Within r2SCAN meta-GGA, a (1 1 0)-oriented surface of Ge4 La1 Ni2 Y1 [Amm2] (film 7.4 angstroms in thickness) is found to have a work function of 3.79 eV.

Within GGA-PBEsol, B2 Ni3 Pd1 [Fmm2] is found to have a density of states within about 0.4 eV of the Fermi level of 0.593 states/eV per atom.

A neutral missing Mn atom in a sheet of As1 Mn1 S4 (36-atom supercell) was studied in HSE06 hybrid DFT, where its work function equals 6.11 eV.

A neutral missing Pt atom (next to 4 Se and 2 Te) in a sheet of ordered PtSe1.5Te0.5 (24-atom cell, chemical potentials of the pure elements) was studied in DFT-LDA (remark: doubtful: it includes the strain energy of another functional's geometry), where its formation energy equals 2.19 eV.

Within DFT-LDA, a substitutional Ag atom in rhombohedral Bi [R-3m] (1 of 32 replaced) is found to have a density of states within about 0.4 eV of the Fermi level of 0.312 states/eV per atom.

Within GGA-PBEsol, Ga substituting for Si (site 3 of 3) in Ti13Si3 [Pmm2] (1 in 6) is found to have a density of states within about 0.4 eV of the Fermi level of 1.052 states/eV per atom.

Within r2SCAN+D3(BJ), Re replacing Lu in M-type LuTaO4 (1 of 4 replaced) is found to have a substitution energy of 10.01 eV.

Br3 In1 Mg1 [Pnma] was studied in HSEsol, where its calculated band gap equals 2.74 eV.

Al5 Ru6 Ta1 [Cmmm] was studied in GGA-PBEsol, where its density of states within about 0.4 eV of the Fermi level equals 0.622 states/eV per atom.

Within r2SCAN meta-GGA, a neutral missing Mn atom in namansilite (NaMnSi2O6) (40-atom supercell) is found to have a net spin moment of the cell of 9 μB and a largest spin moment on one atom of 2.615 μB.

Within GGA-PBEsol, the (010) surface of CaY5Se6 [C2/m] (18.1 Å film) is found to have a density of states within about 0.2 eV of the Fermi level of 0.451 states/eV per atom.

A (100)-oriented film of Al1 Ca1 Si1 Zn2 (~12 Å slab cut parallel to {100} of the tetragonal parent structure, with Sr occupying the outermost Ca sites) was studied in r2SCAN meta-GGA, where its density of states within about 0.2 eV of the Fermi level equals 0.324 states/eV per atom.

Within r2SCAN meta-GGA, a (1 0 0)-oriented surface of Ge1 O6 V2 [C2/m] (film 20.6 angstroms in thickness) is found to have a work function of 6.21 eV.

Within GGA-PBEsol, a (1 0 0)-oriented surface of Fe2 Ni2 Pd1 [P4/mbm] (film 10.1 angstroms in thickness) is found to have a work function of 4.45 eV.

Within HSE06 hybrid DFT, the (110) surface of Hf3Se4 [C2/m] (13.7 Å film) is found to have a work function of 4.07 eV.

Within optB88-vdW, Ru replacing Fe in C1 Fe2 Sn2 Y2 [C2/m] (1 of 8 replaced) is found to have a density of states within about 0.4 eV of the Fermi level of 0.604 states/eV per atom.

Within r2SCAN meta-GGA, a neutral N vacancy (site 4 of 5) in InGa4N5 [Cm] (30-atom cell, from the pure elements) is found to have a formation energy of 2.76 eV.

The (110) surface of AuZn4Ga [P4/mmm] (9.7 Å film) was studied in r2SCAN meta-GGA, where its work function equals 4.33 eV.

Ru replacing Rh in Mn1 Rh1 [Pm-3m] (1 of 16 replaced) was studied in r2SCAN meta-GGA, where its density of states within about 0.4 eV of the Fermi level equals 0.801 states/eV per atom, its spin polarisation near the Fermi level equals 63.78 %, its net spin moment of the cell equals 65.45 μB and its largest spin moment on one atom equals 3.787 μB.

Within SevenNet-0 (machine-learned potential), S replacing Se (next to 3 Mg and 3 Sc) in Mg1 Sc1 Se2 [P-3m1] (1 of 18 replaced) is found to have a substitution energy of -0.31 eV.

Within OFR2, a (0 0 1)-oriented surface of Ir1 O4 Ta1 [C2/m] (film 12.7 angstroms in thickness) is found to have a calculated band gap of 0.30 eV.

Within DFT-LDA, the (100) surface of TeSe5 [C2] (15.8 Å film) (remark: doubtful: it includes the strain energy of another functional's geometry) is found to have a surface energy of 0.59 J/m2.

Within r2SCAN+SOC, a (0001)-oriented surface of Ge2 Nb1 [P6422] (film 9.0 angstroms in thickness) is found to have a work function of 4.29 eV.

Neutral Ti on the Sc site (next to 4 Hf and 8 Zr) in Hf1 Sc2 Ti1 Zr4 [P4/mmm] (32-atom cell, chemical potentials of the pure elements) was studied in r2SCAN+D3(BJ) (remark: doubtful: it includes the strain energy of another functional's geometry), where its formation energy equals 0.20 eV.

Ga2S2Se [I41md] was studied in r2SCAN meta-GGA, where its lattice constant a equals 6.900 Å, its lattice constant c equals 10.47 Å, its density equals 3.765 g/cm³, its mean distance to the nearest neighbour equals 2.302 Å and its mean distance from Ga to its 4 nearest neighbours equals 2.332 Å.

A neutral Te vacancy (site 1 of 6) in Bi2Sb4Se3Te6 [P3m1] (45-atom cell, from the pure elements) was studied in PET-OMat-S+D3(BJ) (machine-learned potential), where its formation energy equals 1.45 eV.

Within r2SCAN+D3(BJ)-ATM, Bi replacing Ba (10-fold site) in Ba3 O5 Si1 [I4/mcm] (1 of 12 replaced) (remark: doubtful: it includes the strain energy of another functional's geometry) is found to have a substitution energy of 5.86 eV.

A neutral missing Ca atom in Ca2 Cu1 P2 Pd1 [P-6m2] (24-atom supercell) was studied in HSE06 hybrid DFT, where its density of states within about 0.4 eV of the Fermi level equals 0.344 states/eV per atom.

Within r2SCAN meta-GGA, a (11-20)-oriented film of As1 C2 Ge1 Zr4 (approximately 8 Å thick, with Hf on the outermost Zr sites) is found to have a work function of 3.74 eV.

Sr4SnP [P4/mmm] was studied in GGA-PBEsol, where its density of states within about 0.2 eV of the Fermi level equals 0.453 states/eV per atom, its shear modulus (Hill average) equals 17.24 GPa, its Young's modulus (Hill average) equals 43.80 GPa, its elastic constant C11 equals 54.53 GPa, its elastic constant C12 equals 28.63 GPa and its elastic constant C13 equals 12.50 GPa.

Within HSE06 hybrid DFT, the (11-20) surface of Sc3HfC2Sb2 [P3m1] (6.7 Å film) (remark: doubtful: the gap is so narrow that the bands may be crossed or inverted) is found to have a calculated smallest direct gap of 0.262 eV.

HfTi7S8 [P-6m2] was studied in v2-sregTM, where its calculated band gap equals 0.00 eV.